Computed values

Ag<sub>3</sub>RhCu<sub>6</sub> in No. 6 | DFT (LDA) (remark: doubtful: it includes the strain energy of another functional's geometry) | excess enthalpy over a mechanical mixture of R-3m Rh<sub>2</sub>Cu<sub>3</sub> and R-3m Ag<sub>2</sub>Cu<sub>3</sub>: 43.61 meV per atom